We ran DFT-r2SCAN on Nb3W5 in R-3m and found that its rigidity modulus is 104 GPa and its tensile modulus is 276 GPa.
When ScMn₆Sn₆ in P6/mmm is calculated with DFT-r2SCAN, the rigidity modulus is 50 GPa and the tensile modulus is 119 GPa.